First-principles data

* hydroxylated bixbyite Y₂O₃(111), with 3.1 bridging OH per nm², after replacing 2.1 OH per nm² by Br, 1.94 nm² slab cell: r²SCAN+rVV10 (remark: from a provisional projection) mean Br-Y ICOHP (added Br bonded to 3 Y) -2.00 eV, mean Br-Y bond order ICOBI (added Br bonded to 3 Y) 0.32